According to RPBE//PBE0-D3(BJ), the gas-phase reaction CH3CHCHCCH → CH2CHCHCCH + H has a molar enthalpy of reaction at 298 K of 314.1 kJ/mol.
According to PBE0-D3(BJ)//ωB97X-D3(BJ), the formation of IrH2(CH2CHCH2)(CO)2 from Ir(CH2CHCH2)(CO)2 and H2 by gas-phase oxidative addition (remark: the same calculation in ωB97M-V missed its lab check on transition metals' reaction enthalpies) has an enthalpy change from reactants to products at 298 K of -35.5 kJ/mol.
At the RPBE//PBE0-D3(BJ) level, the gas-phase reaction Al(CH3CH(CH3)O)(CH3)2 → Al(CH3CHO)(CH3)2 + CH3 (remark: not checked against measurements) shows a molar enthalpy of reaction at 298 K of 304.0 kJ/mol.
At the r2SCAN-D4//PBE0-D3(BJ) level, the gas-phase reaction AlMe2(OiPr) + H2O → AlMe(OH)(OiPr) + CH4 (remark: not checked against measurements) shows a reaction enthalpy change, ΔH_rxn (298 K) of -142.0 kJ/mol.
According to RPBE//PBE0-D3(BJ), the gas-phase reaction CH3NC(CH3)NCH2 → CH3CNCH3 + CH2N (remark: not checked against measurements) has a molar enthalpy of reaction at 298 K of 262.4 kJ/mol.
At the CCSD(T)//PBE0-D3(BJ) level, the gas-phase reaction Si(CH3)3(OH) → Si(CH2)(CH3)2 + H2O (remark: not checked against measurements) shows a molar enthalpy of reaction at 298 K of 311.6 kJ/mol.
At the ωB97M-V//PBE0-D3(BJ) level, the gas-phase reaction ZnMe(OEt) → ZnHMe + MeCHO (remark: not checked against measurements) shows a reaction enthalpy change, ΔH_rxn (298 K) of 98.5 kJ/mol, a Gibbs free energy of reaction at 298 K and 1 bar of 58 kJ/mol, a Gibbs free energy of reaction at 500 K and 1 bar of 28 kJ/mol and a Gibbs free energy of reaction at 700 K and 1 bar of -2 kJ/mol.
According to PBE0-D3(BJ)//ωB97X-D3(BJ), the vapor-phase reaction of CoCl2(TMEDA) with Si2H6 to form CoHCl(TMEDA) and SiH3SiH2Cl (tmeda: tetramethylethylenediamine) (remark: not checked against measurements) has an enthalpy change from reactants to products at 298 K of 97.0 kJ/mol.
At the rev-vdW-DF2//PBE0-D3(BJ) level, the gas-phase reaction SiBr3Cl → SiBr3 + Cl (remark: not checked against measurements) shows a molar enthalpy of reaction at 298 K of 416.6 kJ/mol.
At the PW6B95-D3(BJ)//ωB97X-D3(BJ) level, the vapor-phase ligand metathesis of IrF6 with AlH(CH3)2 giving IrHF5 and Al(CH3)2F (remark: not checked against measurements; strong spin-orbit coupling is left out) shows an enthalpy change from reactants to products at 298 K of -207.5 kJ/mol.
At the r2SCAN-D4//PBE0-D3(BJ) level, the gas-phase reaction SiMe(OMe)3 → SiHMe(OMe)2 + HCHO (remark: not checked against measurements) shows a reaction enthalpy change, ΔH_rxn (298 K) of 211.2 kJ/mol.
At the ωB97M(2)//PBE0-D3(BJ) level, the gas-phase reaction SiI(CH3)3 → SiI(CH3)2 + CH3 (remark: not checked against measurements) shows a molar enthalpy of reaction at 298 K of 387.8 kJ/mol.